DFT results

C4H14CdCl4N2 in P21/c, (010) surface, ending in Cl over H, from the bulk band edges by r2SCAN+rVV10 → valence band maximum below the vacuum level 7.2 eV
ilmenite ZnSnO3, (0001) facet, top layer Zn, then 3 O, from the bulk band edges by HSE06 → valence band maximum below the vacuum level 7.8 eV
alpha-LaB3O6, (110) facet, top layer O, then O and B, from the bulk band edges by r2SCAN → valence band maximum below the vacuum level 7.7 eV
Y3VO7 in C222_1, (001) facet, top layer O, then O and YV, from the bulk band edges by r2SCAN → valence band maximum below the vacuum level 6.4 eV
Ag2Ga2TeS3 in C2, (20-1) facet, top layer Ag, then S, from the bulk band edges by HSE06 → valence band maximum below the vacuum level 6.0 eV
Ba5Co5O14 in C2, (100) facet, top layer Ba2CoO2, then O, from the bulk band edges by r2SCAN+U → valence band maximum below the vacuum level 4.5 eV
SrHf4(AsO4)6 in R-3, (0001) facet, top layer Hf, then 3 O, from the bulk band edges by HSE06 → valence band maximum below the vacuum level 8.9 eV
orthorhombic DyAlO3, (110) facet, top layer O, then half a layer of O and Dy, from the bulk band edges by r2SCAN (remark: 4f levels left out) → valence band maximum below the vacuum level 7.1 eV
Sr2MgH6 in P-3m1, (10-10) facet, top layer H, then Sr, from the bulk band edges by r2SCAN → valence band maximum below the vacuum level 3.2 eV
CsMnI3 in P6_3/mmc, (10-11) facet, top layer half a layer of I, then CsI, from the bulk band edges by HSE06 → valence band maximum below the vacuum level 6.4 eV
Sr6Bi2AsP in P2_1/c, (10-1) facet, top layer 2 Sr, then Sr, from the bulk band edges by HSE06 → valence band maximum below the vacuum level 3.3 eV
podlesnoite (BaCa2(CO3)2F2), (111) facet, top layer O, then O and CaC, from the bulk band edges by r2SCAN → valence band maximum below the vacuum level 6.3 eV